A two-dimensional structure of ScInS3 (scandium indium sulfide) was studied in DFT-r2SCAN, where its electron affinity χ equals 4.50 eV.

Within DFT-PBEsol, Zr2CuSi4 (space group Cmcm) is found to have a heat of formation of -0.69 eV atom⁻¹.